Calculated properties

Measurements on K2ReCl6 (Fm-3m) find a formation enthalpy of -1310.4 kJ/mol (298 K). Calculations on cubic K$_{2}$ReCl$_{6}$ with SevenNet-l3i5 (machine-learned potential) (remark: not the ground state) yield a formation energy of -1.3 eV/atom. With SevenNet-0 (machine-learned potential), we obtain for Sr$_{2}$SbTaO$_{6}$ (space group P4/mmm) a formation energy of -2.5 eV/atom. Calculations on TiNbRu$_{2}$ (space group P4/mmm) with revTPSS (remark: doubtful: it includes the strain energy of another functional's geometry) yield a formation energy of -0.5 eV/atom. Calculations on ordered PtS$_{0.5}$Se$_{0.75}$Te$_{0.75}$ (space group P3m1) with r2SCAN+rVV10 (remark: doubtful: it includes the strain energy of another functional's geometry) yield a formation energy of -0.4 eV/atom. With GGA-PBEsol, we obtain for Ti$_{2}$WAl$_{9}$ (space group P4/mmm) a formation energy of -0.2 eV/atom. With RPBE, we obtain for WMoPt$_{3}$Al$_{7}$ (space group P312) (remark: doubtful: it includes the strain energy of another functional's geometry) a formation energy of -0.4 eV/atom. Calculations on ordered Sn$_{0.5}$Ge$_{0.5}$O$_{2}$ (space group P-42$_{1}$m) with r2SCAN meta-GGA yield a formation energy of -1.8 eV/atom. Calculations on TaSn2ReS8 (space group P2/m, no. 10) with r2SCAN meta-GGA (remark: doubtful: it includes the strain energy of another functional's geometry) yield a formation energy of -0.6 eV/atom. With PBE+D3(BJ), we obtain for Sn$_{3}$CuO$_{4}$ (space group P4mm) a formation energy of -1.1 eV/atom. With PBE+U, we obtain for Na4VNi3O8 (space group R-3m) a formation energy of -1.7 eV/atom. Calculations on K2TaNbO6 (space group Fm-3m) with LAK yield a formation energy of -3.0 eV/atom. Calculations on HfVS4 (space group P-3m1) with PBE+D3(BJ) yield a formation energy of -1.3 eV/atom. With r2SCAN meta-GGA, we obtain for Ag3SiP7 (space group P21/m) a formation energy of -0.1 eV/atom. With GGA-PBE, we obtain for HfNbSiGeO$_{8}$ (space group I-4m2) (remark: doubtful: it includes the strain energy of another functional's geometry) a formation energy of -2.5 eV/atom. Calculations on InYTeSe (space group Ima2) with DFT-LDA (remark: doubtful: it includes the strain energy of another functional's geometry) yield a formation energy of -0.9 eV/atom. Calculations on In$_{2}$AgSn (space group P4/mmm) with GGA-PBE yield a formation energy of 0.0 eV/atom. With SevenNet-l3i5 (machine-learned potential), we obtain for ordered Sn$_{0.5}$Ge$_{1.5}$SiN$_{4}$ (space group Pm) a formation energy of -0.3 eV/atom. Calculations on La2Ag3Ni3Al4 (space group Amm2) with MACE-MPA-0 (machine-learned potential) yield a formation energy of -0.4 eV/atom. With GGA-PBE, we obtain for Nb3Te5Se (space group Cm) a formation energy of -0.4 eV/atom. With r2SCAN meta-GGA, we obtain for TiMoRu$_{3}$Co$_{3}$ (space group Pm) a formation energy of 0.0 eV/atom. With vdW-DF-C09, we obtain for RuCoAl$_{2}$ (space group P4/mmm) (remark: doubtful: it includes the strain energy of another functional's geometry) a formation energy of -0.6 eV/atom. With r2SCAN meta-GGA, we obtain for NiAg$_{9}$ (space group P-6m2) a formation energy of 0.1 eV/atom. With SevenNet-l3i5 (machine-learned potential), we obtain for CuGaO$_{2}$ (space group P3m1) a formation energy of -1.0 eV/atom. With r2SCAN+rVV10, we obtain for ordered Ge$_{0.375}$Si$_{0.625}$ (space group Cm) (remark: doubtful: it includes the strain energy of another functional's geometry) a formation energy of 0.0 eV/atom.